First-principles data

- MgMn3SeTe3 (Amm2, orthorhombic), on the lattice of MgZn3SeTe3: DFT-PBEsol density of states within about 0.2 eV of the Fermi energy 0.474 states/eV per atom, spin polarization near EF -62.41 %, largest local magnetic moment (spin contribution) 4.164 μ_B
- Sr3Ta2O8 (R-3m, rhombohedral): DFT-r2SCAN V/N 16 Å³ per atom
- TiVRh (P2/c, monoclinic), at 20 GPa: DFT-r2SCAN a-axis lattice constant 5.922 Å, cell parameter along the b axis 5.957 Å, c lattice constant 9.426 Å, ρ 8.506 g/cm^3, mean distance to the closest neighbouring atom 2.485 Å, minimum first-shell distance around Ti 2.490 Å
- CsCl-type PtZr: DFT (LDA) density of states within about 0.2 eV of the Fermi energy 1.049 states/eV per atom, average electron speed at the Fermi level 5.420 10⁵ m/s
- ordered In0.4Al0.6P (R3m, rhombohedral): GFN1-xTB (tight binding) bulk elastic modulus 69 GPa
- BiPSe3 (P21/m, monoclinic): DFT-r2SCAN V/N 26 Å³ per atom
- Rh (Fm-3m): AM05 density of states within about 0.2 eV of the Fermi energy 1.266 states/eV per atom, average electron speed at the Fermi level 6.222 10⁵ m/s
- NiNb2O6 (Cmmm, orthorhombic): DFT-r2SCAN (remark: not the ground state) magnetic moment 0.2 μB/atom